Computed values

DFT-HSE06 run on monoclinic HfO2 in P21/c, Ca on Hf's site next to Nb on Hf's site, charge 0, spin 1/2, about C1 symmetry, nucleus: Hf with 7 O at 2.04 to 2.20 Å, 2.09 Å from the atom with the most spin (remark: this charge is never the stable one; the isotropic part lacks core polarization) finished: isotropic ¹⁷⁷Hf hyperfine coupling a = -21.7 MHz, axial ¹⁷⁷Hf hyperfine coupling b (A∥ = a + 2b) = -0.80 MHz
DFT-HSE06 run on zircon-type HfSiO4, pair made of Ti on the Hf site and N on the O site, charge 0, spin 1/2, about Cs symmetry, nucleus: Hf with 7 O at 2.10 to 2.28 Å and 1 N at 2.31 Å, 2.31 Å from the atom with the most spin (remark: the isotropic part lacks core polarization) finished: isotropic ¹⁷⁷Hf hyperfine coupling a = -16.1 MHz, axial ¹⁷⁷Hf hyperfine coupling b (A∥ = a + 2b) = -0.55 MHz
DD-PBE0 on HSE06 geometries run on HfZrO4 in Pc, pair made of a H interstitial and La on the Hf site, polar orthorhombic phase, Hf and Zr in alternate (001) planes, charge -1, spin 1/2, about C1 symmetry, nucleus: Hf with 7 O at 2.07 to 2.20 Å, 3.39 Å from the atom with the most spin (remark: hardly checked against measurements for such a metal; this charge is never the stable one; the isotropic part lacks core polarization) finished: isotropic ¹⁷⁷Hf hyperfine coupling a = -5.30 MHz, axial ¹⁷⁷Hf hyperfine coupling b (A∥ = a + 2b) = 1.73 MHz
DFT-HSE06 run on alpha-Al2O3 in R-3c, pair made of Zr on the Al site and Hf on the Al site, charge -1, spin 1/2, about C1 symmetry, nucleus: Hf with 6 O at 2.06 to 2.21 Å, part of the defect, 2.56 Å from the atom with the most spin (remark: hardly checked against measurements for such a metal; the orbital term is left out, and may be large; the isotropic part lacks core polarization) finished: isotropic ¹⁷⁷Hf hyperfine coupling a = 9.58 MHz, axial ¹⁷⁷Hf hyperfine coupling b (A∥ = a + 2b) = -7.48 MHz